Compound	Symmetry	System	Theory	Remark	Result
amorphous In-Ga oxide (In:Ga = 1:5)	-	metal atom (of those within 4 Å) whose 1s level changes most at an O vacancy (charge +2)	LAK ΔSCF on r2SCAN geometries	not checked against measurements; a learned potential made the glass; without the cell's charged background, about 0.2 eV higher per unit of positive charge; some sites include a lasting rearrangement of the glass	mean Ga 2p core-level binding-energy shift over 6 Ga sites (relative to the Ga mean in the defect-free film) 0.58 eV; lowest Ga 2p chemical shift from the mean gallium binding energy in the defect-free film (6 sites where the atom is gallium) 0.04 eV; shift in Ga 2p core-electron binding energy (ΔCEBE) from the Ga average of the film without defects, maximum of 6 gallium sites 0.85 eV
O vacancy in the vicinity of the a-InGaZnO4/a-SiO2 interface	-	1.2 angstroms inside the InGaZnO4 (amorphous) from interface 2	HSE06	one site in one model; a metastable level; the glass itself may hold the carrier; includes a wider rearrangement of the stack; a lower structure may be missing; this method missed its lab check	ε(+2/+1) − E_VBM, a-InGaZnO4 2.47 eV
α-cristobalite SiO2(101) with 4.9 single silanols per nm²	-	F atom (bonded to Ta; F-Ta 1.87 Å; one of 4 alike) of intact adsorbed TaF5, coverage 0.61 per nm²	r2SCAN ΔSCF on r2SCAN+rVV10 geometries	not checked against measurements	F 1s core-level shift relative to F bonded to Ta in gas-phase TaF5 (heavy-atom neighbor at 1.88 Å) -0.96 eV; initial-state part of the F 1s shift (relative to F bonded to Ta in gaseous TaF5, 1.88 Å from its heavy neighbour) -0.19 eV; final-state (screening) part of the F 1s shift (relative to F bonded to Ta in gaseous TaF5, 1.88 Å from its heavy neighbour) -0.77 eV
dissociation step cyclo[C(CH2CH3)(SiI3)CHCHCHCH]_ads → CpEt_ads + SiI3_ads on the NiSi(111) slab with Ni and Si in its terminating layer	-	-	harmonic transition-state theory on optB88-vdW//rev-vdW-DF2	the same calculation in rev-vdW-DF2 missed its lab check on barriers; the saddle is mainly another motion than the bond's breaking; further bonds break past the saddle	log10 k_fwd (s⁻¹) at 200 °C 6.7; log10 k_fwd (s⁻¹) at 300 °C 8.0; log10 k_fwd (s⁻¹) at 400 °C 8.8; base-10 logarithm of the per-site reverse rate constant in s⁻¹ at 300 °C and unit coverages -8.0; log10 γ at 300 °C, γ = reaction probability per gas-surface collision 0.0
reaction TaI* → Ta* + I* on TaSi2(10-12)	-	-	non-spin-polarized r2SCAN+rVV10//rev-vdW-DF2 in VASP	the same calculation in rev-vdW-DF2 missed its lab check; these minima needn't be the lowest	forward E_b with the local minimum just ahead of the TS on the path as initial state 0.944 eV; reverse reaction barrier, E_b,rev, from the minimum reached by downhill relaxation from the TS to the product side 0.066 eV
amorphous Si3N4 with 4.3 NH2 and 4.3 NH per nm²	-	MoOF4 adsorbed on a full inhibitor layer of acetylacetone (enol) (bound by Hacac + NH2* → C5H7O2* + NH3; 3.4 per nm²), less one molecule per cell,, 1.16 nm² cell	transition-state theory on rev-vdW-DF2//r2SCAN+rVV10	not checked against measurements; one patch of a glass that a learned potential made; the slab has a lower form; with estimated vibrations	Arrhenius E_a for molecular desorption at 400 °C 1.04 eV; log10 k_des (k_des in s⁻¹) for desorption of the intact molecule at 250 °C 7.5; log10 k_des (k_des in s⁻¹) for desorption of the intact molecule at 400 °C 9.7; log10 k_des (k_des in s⁻¹) for desorption of the intact molecule at 550 °C 11.1
AsH3 on unpassivated, bare Mo(110)	-	coverage 0.89 per nm², reacted: split into As (on Mo) and 3 × H (on Mo), 3 As-H bonds opened	rev-vdW-DF2	the same calculation in r2SCAN+rVV10 missed its lab check; other products may be lower	reactive adsorption energy from the gas (negative if exothermic) -4.91 eV
anatase (TiO2)	-	copper-for-titanium substitution, charge -2, spin 1/2, about C2v symmetry, nucleus: Ti with 6 O at 1.86 to 2.01 Å, 3.71 Å from the atom with the most spin, mean of 2 alike	r2SCAN on HSE06 geometries	hardly checked against measurements for such a metal; in a test radical the isotropic part was over 25% off the all-electron value	⁴⁷Ti isotropic hyperfine coupling constant -1.88 MHz; ⁴⁷Ti anisotropic hyperfine coupling b (A∥ = a + 2b) -0.49 MHz
W/1H-MoS2 free-standing monolayer with a four-S vacancy cluster made of two adjacent empty columns (one W atom)	-	-	rev-vdW-DF2 on r2SCAN+rVV10 geometries	the same calculation in r2SCAN+rVV10 missed its lab check	−ΔE_ads at the most stable site, relative to the free atom 6.93 eV; ΔE_TS for atom permeation, referenced to the gas-phase atom -4.98 eV; relative energy of the deepest site (zero: adatom on pristine sheet) -4.79 eV; energy relative to an adatom on the pristine sheet at the transition state for passing through -2.84 eV
amorphous In-Zn oxide (In:Zn = 1:2)	-	Zn atom (bonded to 4 O; 3.91 Å from the defect) at interstitial H (charge -1; as H on metal; nearest metals In at 1.9 Å, In at 1.9 Å, In at 3.1 Å, Zn at 3.1 Å and Zn at 3.2 Å)	r2SCAN	not checked against measurements; a learned potential made the glass; usually not the lowest form at this charge; without the cell's charged background, about 0.2 eV higher per unit of positive charge; with the core hole its sign may differ	initial-state Zn 1s core-level binding energy shift relative to the Zn average in the defect-free film -0.23 eV; initial-state chemical shift of the Zn 1s XPS binding energy from the same atom's defect-free value -0.10 eV
a-InGaZnO4	-	O atom (neighbours Ga at 1.96 Å (which has 3 O), Ga at 2.00 Å (5 O), Zn at 2.04 Å (4 O), In at 2.30 Å (5 O); 2.87 Å from the defect) at an O vacancy (charge +1; the missing O was bonded to 1 In, 2 Ga and 1 Zn; nearest metals Ga at 2.0 Å, In at 2.4 Å, Ga at 2.5 Å, Ga at 2.8 Å and Zn at 2.9 Å)	r2SCAN	a learned potential made the glass; it may ionize in a larger cell; this form is never the stable one in HSE06	local s spin magnetization inside the PAW sphere 0.010 electrons; p spin population ρ_p inside the atom's PAW sphere 0.046 electrons
amorphous Al2O3 surface bearing 7.2 OH groups per nm²	-	MoCl5 adsorbed on a full inhibitor layer of 1,2,4-triazole (bound by triazole + OH* → C2H2N3* + H2O; 2.7 per nm²), less one molecule per cell,, 1.11 nm² of surface per supercell	transition-state theory on HSE06-D3(BJ)//r2SCAN+rVV10	not checked against measurements; one patch of a glass that a learned potential made; the slab has a lower form; with estimated vibrations	Arrhenius E_a for molecular desorption at 400 °C 1.87 eV; log10 k_des (k_des in s⁻¹) for desorption of the intact molecule at 250 °C 0.1; log10 k_des (k_des in s⁻¹) for desorption of the intact molecule at 400 °C 4.1; log10 k_des (k_des in s⁻¹) for desorption of the intact molecule at 550 °C 6.7
Si28B6P4O75 model of BPSG with three B and two P for every 14 Si	-	reaction Si-O + NH3 → Si-NH2 + H-O of one molecule with one Si-O bond, single reaction site chosen for low E_product, 1.65 Å bond, first shell of attacked Si: 4 O, of leaving O: 1 P and 1 Si, θ(Si–O–P) = 137°	PBE0-D3(BJ) on r2SCAN+rVV10 geometries	barely checked against measurements; the glass is a bond-switching model; probably about 0.2 eV too low, to judge by coupled cluster on molecules	energy of the transition state with respect to the separated reactants (free molecule and glass) 0.56 eV; E_a (from the molecule's lowest state next to the bond) 0.85 eV
B1-phase AlN with B occupying 20.8% of cation sites	-	zero stress, one Al38B10N48 special quasirandom structure (SQS)	r2SCAN+rVV10	-	mean net Bader charge of Al 2.54 e; mean net Bader charge of B 2.26 e; mean net Bader charge of N -2.48 e
non-crystalline SiBCN with 8 atom % H (represented by Si28B24N54C8H10)	-	one He atom, at the bottleneck of one simulation cell, in a ring of 8 Si, 3 B and 11 N atoms, centered 1.95 Å from the nearest atom of the unperturbed glass, shortest contact He–H 1.99 Å	PBE0-D3(BJ) on r2SCAN+rVV10 geometries	not checked against measurements; the glass is a bond-switching model	permeation energy barrier ΔE_perm (top of the easiest pathway through the glass, with the free gas as zero) 0.21 eV; diffusion barrier (highest point on the lowest-barrier path through the glass, relative to the lowest-energy site) 0.26 eV
hydrogenated amorphous silicon carbide (a-SiC:H, 42 at.% H, Si40C44H60 cell)	-	reaction Si-Si + H2 → Si-H + H-Si of one molecule with one Si-Si bond, scission of a representative 2.41 Å Si–Si bond, attacked end attached to 3 C and 1 Si, leaving end to 3 C and 1 Si at 100°, 104° and 118° relative to the scissile bond	r2SCAN+rVV10	barely checked against measurements; the glass is a bond-switching model; other bonds change too; probably about 0.2 eV too low, to judge by coupled cluster on molecules; the highest of 4 saddles; the search may have missed a lower form	energy of the transition state with respect to the separated reactants (free molecule and glass) 3.97 eV
C15 ZrMo2	-	-	TASK	not checked against measurements	ballistic-limit conductance per cross-sectional area, current crossing the (001) plane 0.621 ×10¹⁵ S/m²; ballistic-limit conductance per cross-sectional area, current crossing the (110) plane 0.626 ×10¹⁵ S/m²; ballistic-limit conductance per cross-sectional area, current crossing the (111) plane 0.609 ×10¹⁵ S/m²; average Sharvin conductance per unit area over all plane orientations 0.624 ×10¹⁵ S/m²
isolated neutral H–Y atom pair	-	lowest electronic state found, interaction energy divided by the bare nuclear Coulomb repulsion	scalar-relativistic r2SCAN	not checked against measurements	V(r)/[Z₁Z₂e²/(4πε₀r)] at a separation of 1.2 Å 0.00567; V(r)/[Z₁Z₂e²/(4πε₀r)] at a separation of 1.3 Å 0.00175; V(r)/[Z₁Z₂e²/(4πε₀r)] at a separation of 1.4 Å -0.00140; V(r)/[Z₁Z₂e²/(4πε₀r)] at a separation of 1.5 Å -0.00390
gas-phase reaction MoCpMe(CO)3 + H2 → MoCpH(CO)3 + CH4	-	-	transition-state theory on r2SCAN-D4//PBE0-D3(BJ)	not checked against measurements; oxidative addition wasn't searched	log10(k′/s⁻¹), with k′ the pseudo-first-order rate constant at 100 Pa co-reactant and 200 °C -15.3; log10(k′/s⁻¹), with k′ the pseudo-first-order rate constant at 100 Pa co-reactant and 300 °C -11.8; log10(k′/s⁻¹), with k′ the pseudo-first-order rate constant at 100 Pa co-reactant and 400 °C -9.4
TaOI⁻ formation by electron attachment to gas-phase TaO2I with loss of a neutral oxygen atom	-	-	PBE0-D3(BJ)//ωB97X-D3(BJ)	not checked against measurements	0 K thermochemical limit for the reaction 5.04 eV
Al1 Co1	Pm-3m	fluorine interstitial, HF and H2 partial pressures of 1 bar each, compound formation neglected	RPBE on rescaled r2SCAN geometries	not checked against measurements; run without spin, though r2SCAN would give the crystal moments	log₁₀ c_eq (dissolved F atoms per host atom, T = 100 °C) -60.6; log₁₀ c_eq (dissolved F atoms per host atom, T = 400 °C) -35.4; log₁₀ c_eq (dissolved F atoms per host atom, T = 800 °C) -23.6
Si-terminated NiSi2(111) with one Ni atom 0.7 Å below the surface replaced by Ag	-	Ag displaced from the lattice site after relaxation	BEEF-vdW on rescaled rev-vdW-DF2 geometries	the same calculation in rev-vdW-DF2 missed its lab check on pure metals; reference state: metastable, as a structure with a displaced host atom lies lower	E_seg (vs. equivalent site 3.8 Å deep, negative when this site is preferred) -1.46 eV
HNMe2 adsorbed on fluorinated β-Ga2O3(010), with 2.9 terminal F and 8.7 bridging F per nm²	-	adsorbed without dissociation, 0.73/nm²	r2SCAN+rVV10	the surface is metastable, as it has a lower form	adsorption-induced deformation energy of the surface 0.74 eV; adsorbate distortion energy 0.09 eV; interaction energy of the deformed adsorbate and surface -3.14 eV; E_c^nl contribution to E_ads -0.28 eV
amorphous HfO2 bearing 6.7 OH groups per square nanometer	-	Cl atom (in Cl4MoO; bonded to Mo; one of 3 alike) of reacted MoOCl4 (split into Cl3MoO (on O) and Cl (on Hf)), surface coverage 0.84 nm⁻²	r2SCAN ΔSCF on r2SCAN+rVV10 geometries	its lab check passed, but had no case like this; one small patch, and a learned potential made the glass; other products may be lower; less sure, as electrons probably drifted into a level that the hole pulls down	Cl 2p3/2 BE (vs. E_vac of the adsorbate-free surface, one-point calibration to experiment) 202.98 eV
bare (111)-oriented copper surface	-	ordered monolayer of the carboxylic acid C19H38O2 (R-COOH → RCOO* + ½ H2, R = octadecyl), 5.21 × 10¹⁴ molecules/cm², 2 per cell	BEEF-vdW on rev-vdW-DF2 geometries	not checked against measurements	reaction energy per molecule relative to the uncoated surface and gas-phase molecules (negative = favorable) -1.49 eV; work function of the bare surface 4.99 eV
Cl-covered Si(001)-2×1	-	reaction GeH2(g) + Cl* → GeH2Cl* (insertion in a surface bond) at a surface Ge atom next to Ge, 2.36 nm² cell	r2SCAN+rVV10	-	zero-point vibrational contribution to the activation energy out of the adsorbed precursor state -0.01 eV; zero-point energy correction to the transition-state energy relative to the separated reactants 0.10 eV; ZPE correction to the adsorption energy of the unreacted adsorbed state 0.11 eV; ZPE contribution to the overall reaction energy, from the separated reactants to the product 0.16 eV
Lu3 Os1	Pnma	structure optimized with r2SCAN, axes chosen so that b > a > c	HSE06	-	product of bulk resistivity and electron mean free path for current along a, with constant mean free path 42.4 ×10⁻¹⁶ Ω m²; b-axis ρ₀λ figure of merit in the constant-mean-free-path approximation 28.8 ×10⁻¹⁶ Ω m²; ρ₀λ product along c (constant mean free path approximation) 38.8 ×10⁻¹⁶ Ω m²; product of bulk resistivity and electron mean free path ρ_0λ (constant λ, conductivity averaged over directions) 35.7 ×10⁻¹⁶ Ω m²
second transition state in the aqueous cleavage of the Si-O bond of SiF3-OSiF3 (a cluster model of SiO2) by acid hydrolysis with H3O⁺	-	3 further explicit waters, etchant at 1 mol/L, associative path; at this point: H transfer	B3LYP-D4/C-PCM	-	Si(central)–O(leaving) bond length 1.647 Å; absolute value of the imaginary frequency 512 cm-1
non-crystalline HfO2 layer over a non-crystalline Al2O3 underlayer	-	Al atom (bonded to 4 O at 1.81 to 2.04 Å; 1.5 Å from the defect's centre; 1.0 Å into the amorphous Al2O3 from the interface) at an O vacancy (charge 0; 1.0 Å into the amorphous Al2O3 from the interface) in a stack	HSE06 ΔSCF	atoms' shifts narrowly missed their lab check; one small model of the interface; the frozen core made Al's shifts 12% off in test molecules	Al 2p XPS peak shift toward higher binding energy from the average position inside the amorphous Al2O3 before the defect is introduced -0.98 eV
amorphous SiO_x network with stoichiometry x = 1.5 (represented by Si44O66)	-	reaction Si-Si + HF → Si-F + H-Si of one molecule with one Si-Si bond, for cleavage of one 2.33 Å bond chosen for its low TS energy, with attack on Si bound to 2 O and 2 Si, the leaving-group Si joined to 2 O and 2 Si at 101°, 111° and 122° to the cleaved bond	transition-state theory on r2SCAN+rVV10	not checked against measurements; the glass is a bond-switching model; may be several orders of magnitude too high; the highest of 2 saddles; no tunnelling or back reaction	log10(k/s⁻¹) at 25 °C, with the molecule already next to the bond -2.1; log10 per-bond rate (s⁻¹, equilibrated with 1 bar of gas, 25 °C) -2.4
free-standing ZrO2 slab (parent phase: polar orthorhombic Pca21, orientation: (100), cation layers: 6)	-	polar c direction, nothing adsorbed, each 51 Å² 1×2 cell with 1 O vacancy and 2 Gd in place of Zr, Gd in the top cation plane	LDA on r2SCAN+rVV10 geometries	the same calculation in r2SCAN+rVV10 missed its lab check; the doped film is only metastable; the doped film is only metastable with the dopants in the middle	energy change on dopant segregation from the film center (negative if energetically preferred) -0.511 eV per Gd
C2_ads → 2 C_ads on NbSi2(10-12) (Si-term.)	-	-	r2SCAN+rVV10//rev-vdW-DF2	not checked against measurements	ΔE_r (each adsorbed species calculated separately) 0.39 eV